Formula; Symmetry; System; Functional; Remark; Formation energy [eV per atom]
Co2NiCuAl4; Pmm2; -; OFR2; doubtful: it includes the strain energy of another functional's geometry; -0.52
Hf2RuGe2; P4/mbm; -; BEEF-vdW; -; -0.64
ordered Ti1.5Zr0.5BiP; P-3m1; P3m1 chemical order, 4% hetero-pairs; DFT (r2SCAN); doubtful: a label or description may not fit the structure that was computed; -0.91
AlGaNAs; Pmm2; Pmm2 chemical order, 44% hetero-pairs; hybrid DFT (HSE06); doubtful: it includes the strain energy of another functional's geometry; -0.43
Sr3MoSe6; P21/c; -; DFT (r2SCAN); -; -1.36
LaRuSnSi; P2_1/m; -; MACE-MPA-0 (machine-learned potential); -; -0.76
Sr3PbO4; Pm-3m; -; MACE-MPA-0 (machine-learned potential); -; -2.44
CoSn8; P-62m; -; DFT (PBEsol); -; -0.04
Ta2Ge; I4/mmm; -; r2SCAN+SOC; -; -0.19
NiAg4; Immm; -; hybrid DFT (HSE06); -; 0.18
PbHgSSe; R-3m; -; AM05; doubtful: it includes the strain energy of another functional's geometry; -0.40
BaTeCl; C2/m; -; SevenNet-l3i5 (machine-learned potential); doubtful: it relaxed to a cell whose proportions differ from the given one's by over 8%; -1.89
ScTaCoZn; P4mm; -; DFT (PBEsol); -; -0.20
Sn3SSeTe; C2; C2 chemical order, 71% hetero-pairs; AM05; doubtful: it includes the strain energy of another functional's geometry; -0.33
MgO4; P2/m; -; BEEF-vdW; doubtful: a missing or small moment may come from starting with too little spin, or none; -0.80
Al4N3As; Cm; -; hybrid DFT (HSE06); doubtful: it includes the strain energy of another functional's geometry; -0.92